{"compound": "AlAsInP", "space_group": "Pmm2, orthorhombic", "system": "at 3 GPa", "method": "HSE06@PBE", "calculated band gap [eV]": 1.72}
{"compound": "BiLa2Te", "space_group": "Cmme, orthorhombic", "method": "optB88-vdW", "DOS within ~0.4 eV of EF [states/eV per atom]": 0.565}